Calculated properties

When intact adsorbed SiCl2 on ruthenium (0001) bearing a complete H adlayer in the fcc positions (coverage 0.99 × 10¹⁴ cm⁻²) is calculated with r2SCAN on r2SCAN+rVV10 geometries (remark: a bond of the surface opens), the work function after adsorption is 5.25 eV.
We ran r2SCAN on r2SCAN+rVV10 geometries on the adsorbed product of the step WF6 → WF5* + F* on bare Pd(111) surface (coverage 0.95 × 10¹⁴ cm⁻²) (remark: the product may have lower forms) and found that its work function after adsorption is 6.52 eV.
When intact adsorbed CH2 on bare, unpassivated (001) surface of the C54 polymorph of TiSi2 (coverage 0.64 × 10¹⁴ cm⁻²) is calculated with r2SCAN on r2SCAN+rVV10 geometries (remark: the thin slab distorts; the surface is metastable, as it has a lower form), the work function after adsorption is 3.61 eV.
When intact adsorbed SiMe2(NMe2)2 on bare Al(111) surface (coverage 0.91 × 10¹⁴ cm⁻²) is calculated with r2SCAN on r2SCAN+rVV10 geometries, the work function after adsorption is 2.69 eV.
We ran r2SCAN on r2SCAN+rVV10 geometries on intact adsorbed Cr(CO)6 on clean (010) face of orthorhombic NiSi (Pnma, shortest axis b) (coverage 0.89 × 10¹⁴ cm⁻²) (remark: the thin slab distorts; the surface is metastable, as it has a lower form; at best metastable, as a reacted form is lower) and found that its work function after adsorption is 5.25 eV.
When reacted HF (split into F (on Ta) and H (on Ta)) on bare Ta(110) (coverage 0.81 per nm²) is calculated with r2SCAN on r2SCAN+rVV10 geometries (remark: other products may be lower), the work function after adsorption is 4.80 eV.
We ran r2SCAN on r2SCAN+rVV10 geometries on intact adsorbed iPrOH on bare Cu(100) surface (coverage 0.99 × 10¹⁴ cm⁻²) and found that its work function after adsorption is 3.54 eV.
When adsorbed atomic Cl on bare Co(0001) (coverage 1.19 per nm²) is calculated with r2SCAN on r2SCAN+rVV10 geometries, the work function after adsorption is 5.00 eV.
When reacted Hf(NEtMe)4 (turned into C12H35HfN4 (with H3 from the slab, on O)) on TiN(111), with a full layer of O in the places of the next N, and H on one O in three (coverage 0.62 per nm²) is calculated with r2SCAN on r2SCAN+rVV10 geometries (remark: an idealized termination; other products may be lower), the work function after adsorption is 2.05 eV.